Simulation summary

crystal; symmetry; method; bulk modulus B0 [GPa]
monoclinic ZrTaV10; C2/m; MACE-MPA-0 (machine-learned potential); 140
tetragonal W3V; P4/mmm; r²SCAN; 292
Y2AgAl7; P-4m2; PET-MAD-S 1.6 (machine-learned potential); 75
monoclinic Lu3Pd6AgAu2; C2/m; PET-OMat-S (machine-learned potential); 129
orthorhombic HfNb4Mo; Amm2; GGA-PBEsol; 174
Ba2RhVO6; Fm-3m; GGA-PBEsol; 184
tetragonal Pt4Pd3Al; I4/mmm; GGA-PBEsol; 239
CdAl4N4Te; R3m; PET-OMAD-S (machine-learned potential); 86